* NaRhSe3U (Cmcm, No. 63): r²SCAN Vzz at the Na nucleus 0.16 ×10²¹ V/m², (Vxx − Vyy)/Vzz at the Na site 0.88, Na NQCC (absolute value) 0.411 MHz, highest Na NQR frequency 0.230 MHz, Vzz at the Rh nucleus -10.5 ×10²¹ V/m², (Vxx − Vyy)/Vzz at the Rh site 0.59
* Ta3Zn2N (P4132): r²SCAN real part of the dielectric constant at a wavelength of 633 nm 4.8, imaginary dielectric function ε2(633 nm) 26